{"compound": "MgMnF5", "space_group": "P-1", "method": "r2SCAN+U", "VB effective density of states at 300 K [per cm³]": 3.4e+20, "energy separation to the next valence band of the same spin [eV]": 1.11, "separation of the valence-band edges of the two spin channels [eV]": 0.09}
{"compound": "C26H24CoN10O4S4", "space_group": "P-1", "method": "r2SCAN+rVV10", "VB effective density of states at 300 K [per cm³]": 2.5e+20, "energy separation to the next valence band of the same spin [eV]": 0.06, "separation of the valence-band edges of the two spin channels [eV]": 0.43}
{"compound": "NiTa2O6", "space_group": "Pbcn", "method": "r2SCAN+U", "VB effective density of states at 300 K [per cm³]": 5e+20, "energy separation to the next valence band of the same spin [eV]": 0.00, "separation of the valence-band edges of the two spin channels [eV]": 0.30}
{"compound": "K3IrF7", "space_group": "Cm", "method": "r2SCAN", "VB effective density of states at 300 K [per cm³]": 1.1e+21, "energy separation to the next valence band of the same spin [eV]": 0.01, "separation of the valence-band edges of the two spin channels [eV]": 0.27}
{"compound": "SrRuOsO6", "space_group": "P312", "method": "r2SCAN", "VB effective density of states at 300 K [per cm³]": 2.3e+19, "energy separation to the next valence band of the same spin [eV]": 0.48, "separation of the valence-band edges of the two spin channels [eV]": 0.67}
{"compound": "Fe5Ti3O12", "space_group": "P1", "method": "r2SCAN+U", "VB effective density of states at 300 K [per cm³]": 7.3e+20, "energy separation to the next valence band of the same spin [eV]": 0.02, "separation of the valence-band edges of the two spin channels [eV]": 1.05}
{"compound": "Mn2ZrS4", "space_group": "P4122", "method": "r2SCAN", "VB effective density of states at 300 K [per cm³]": 1.6e+19, "energy separation to the next valence band of the same spin [eV]": 0.00, "separation of the valence-band edges of the two spin channels [eV]": 0.41}
{"compound": "Sr2FeNpO6", "space_group": "P21/c", "method": "r2SCAN+U", "VB effective density of states at 300 K [per cm³]": 2.7e+20, "energy separation to the next valence band of the same spin [eV]": 0.00, "separation of the valence-band edges of the two spin channels [eV]": 0.97}